DFT results

diopside (CaMgSi2O6) (C2/c), -0.75% uniaxial strain along [010]
functional: PBE
energy relative to the unstrained cell: 0.279 meV/atom
uniaxial stress, positive in tension: -0.962 GPa

HfGeO4 (Cmmm, #65), +3.6% [001]/[100] shear strain
functional: BLYP
energy relative to the unstrained cell: 7.163 meV/atom
shear stress: 5.472 GPa

α-GaPO4 (P3121), +1.2% biaxial strain in the (0001) plane
functional: LDA
energy relative to the unstrained cell: 0.411 meV/atom
mean in-plane stress, positive in tension: 0.822 GPa

HgZnSSe (P3m1, #156), (0001)-plane biaxial strain: -0.8%
functional: Stillinger-Weber (force field)
energy relative to the unstrained cell: 1.093 meV/atom
mean in-plane stress, positive in tension: -0.913 GPa

GeSi2N4 (Cc), +1% uniaxial strain along [010]
functional: SevenNet-0+D3(BJ) (machine-learned potential)
energy relative to the unstrained cell: 1.063 meV/atom
uniaxial stress, positive in tension: 3.361 GPa

In3GaP2As2 (P-4m2, #115), +3% [100]/[001] shear strain
functional: PET-MAD-S 1.6 (machine-learned potential)
energy relative to the unstrained cell: 3.020 meV/atom
shear stress: 1.258 GPa

sodium silver antimonide (NaAg4Sb2) (R-3m, #166), uniaxial strain ∥ [1-100]: -1.5%
functional: PET-OMat-S (machine-learned potential)
energy relative to the unstrained cell: 0.640 meV/atom
uniaxial stress, positive in tension: -0.593 GPa

barium lead tin oxide (BaPbSn2O6) (I-42m, #121), +3% (001) biaxial strain, out-of-plane dimension fixed
functional: SevenNet-0 (machine-learned potential)
energy relative to the unstrained cell: 24.87 meV/atom
mean in-plane stress, positive in tension: 8.506 GPa